Computed values

With PBE0-D3(BJ) on r2SCAN+rVV10 geometries, we obtain for the reaction Si-O + CH3OH → Si-OCH3 + H-O of one molecule with one Si-O bond in amorphous SiOCN network in which 11% of the atoms are hydrogen (simulation cell Si₄₀O₄₀N₁₈C₁₀H₁₄) (for cleavage of one 1.63 Å bond selected for a low transition-state energy, where the attacked Si has 4 O neighbors and the departing O has 2 Si neighbors, with an Si–O–Si angle of 156°) (remark: barely checked against measurements; the glass is a bond-switching model; probably about 0.2 eV too low, to judge by coupled cluster on molecules) an ETS (vs. free gas + empty glass) of 0.26 eV and a ΔE‡ relative to the molecule's lowest minimum beside the bond of 1.06 eV.